How well do first-principles methods describe parahopeite (Zn3(PO4)2·4H2O)?

Formation energy: calculated: r2SCAN -1.624 eV/atom | measured: -4077.8 kJ/mol for Zn3(PO4)2(H2O)4, or -1.6905 eV/atom (formation enthalpy, parahopeite, 298 K)
Density: calculated: r2SCAN 3.31 g/cm³ | measured: 3.31 g/cm³ (parahopeite, specific gravity)